DD-RSH-CAM predicts that Cd_{Si} in 3C-SiC in F-43m has a distance from the Cd atom to its nearest neighbour, C (charge +1) of 2.18 Å, a displacement of the Cd atom from the lattice site (charge +1) of 0.00 Å, a distance from the Cd atom to its nearest neighbour, C (charge 0) of 2.12 Å, a displacement of the Cd atom from the lattice site (charge 0) of 0.04 Å, a distance from the Cd atom to its nearest neighbour, C (charge -1) of 2.14 Å and a displacement of the Cd atom from the lattice site (charge -1) of 0.03 Å.